| compound | system | method | remark | free-surface segregation energy from an interstitial site in bulk CuAl2 (negative if bound) (solute on the graphene fracture surface) [eV] |
|---|---|---|---|---|
| interstitial H at the coincidence interface of Al-terminated θ-CuAl2(001) with two sheets of graphene | one solute atom per 1.08 nm², matched at 3:20 surface cells, rotated by 15°, graphene strained by 3.5% and -0.4% | r2SCAN+rVV10 | not checked against measurements; an idealized interface, with no sites tried inside the graphene | 0.98 |